DFT results

We ran HSE12 on a (11$\bar{2}$0) slab of rhombohedral InAl$_2$BAs$_4$ [R3m] (9.8 Å film) and found that its ionisation energy is 5.26 eV.

When Au substituting for Ga (4-fold site) in Sr2ZnGa3Al4 [P-4m2] (1 in 12) is calculated with r²SCAN+SOC, the ΔE$_{sub}$ is -0.72 eV.

When zinc incorporated on the titanium sublattice (site 2 of 2) in tetragonal titanium trialuminide [I4/mmm] (12.5% Zn) is calculated with v2-sregTM, the density of states within about 0.4 eV of the Fermi energy is 0.360 states/eV per atom.

When MnS2O6F2 [P-3] is calculated with LDA+U+SOC, the electron effective mass m* is 0.61 m0.

When a neutral vacancy on the phosphorus sublattice in hexagonal EuAgP (europium silver phosphide) [P6$_3$/mmc] (24-atom cell, from the pure elements) is calculated with HSE06 (remark: doubtful: it includes the strain energy of another functional's geometry), the formation energy is 3.16 eV.

When a neutral vacancy on the palladium sublattice (site 4 of 5) in tetragonal Mg-Pd-Ga compound Mg$_3$Pd$_{12}$Ga [P4/mmm] (32-atom cell) is calculated with PBEsol, the density of states within about 0.4 eV of the Fermi energy is 0.789 states/eV per atom.

When undoped ZnS (2H, P63mc) is measured, the band gap is 3.91 eV (2 K, gap at Gamma). We ran PBEsol on Cr substituting for Zn in wurtzite ZnS [P63mc] (1 in 18) and found that its calculated largest eigenvalue gap in the neighborhood of the Fermi level is 0.887 eV and its calculated electronic gap between occupied and empty levels is 0.000 eV.

When a neutral S vacancy (site 2 of 5) in Ga8Se3S5 [P3m1] (48-atom cell, from the pure elements) is calculated with LDA (remark: doubtful: it includes the strain energy of another functional's geometry), the formation energy is 3.44 eV.

We ran PBEsol on tetragonal La$_2$Ni$_3$IrGe$_4$ (lanthanum nickel iridium germanide) [P4mm] and found that its density of states within about 0.4 eV of the Fermi energy is 0.678 states/eV per atom.

We ran r²SCAN+rVV10 on In substituting for Ga in Ag2Ga2SSe3 [C2] (1 in 8) (remark: doubtful: it includes the strain energy of another functional's geometry) and found that its ΔE$_{sub}$ is 0.16 eV.

We ran LDA on the (100) surface of ZrNiCuSi2 [I-4m2] (5.6 Å film) and found that its vacuum work function is 4.78 eV.

We ran r²SCAN on Cd substituting for Mg (next to 1 Mg, 9 Ni, 3 Rh and 3 Y) in Mg3YRhNi7 [Cm] (1 in 9) and found that its ΔE$_{sub}$ is 0.44 eV.

When a (101) slab of tetragonal La-Ga compound LaGa$_6$ [P4/nbm] (4.7 Å film) is calculated with HSE06 (remark: doubtful), the density of states within about 0.2 eV of the Fermi energy is 0.464 states/eV per atom.

We ran HSE06+D3(BJ) on tellurium incorporated on the selenium sublattice (next to 3 Mo) in orthorhombic NbMo$_3$S$_4$Se$_4$ [Pmm2] (1 in 8) (remark: doubtful: it includes the strain energy of another functional's geometry) and found that its ΔE$_{sub}$ is 0.64 eV.

We ran GFN1-xTB (tight binding) on a neutral vacancy on the niobium sublattice in tetragonal NbSi$_7$C$_8$ [P$\bar{4}$m2] (64-atom cell) and found that its density of states within about 0.4 eV of the Fermi energy is 0.253 states/eV per atom.

We ran HSE06 on a (010) slab of orthorhombic Cu$_2$AsSe$_2$S [Cmc2$_1$] (7.3 Å film) and found that its density of states within about 0.2 eV of the Fermi energy is 0.389 states/eV per atom.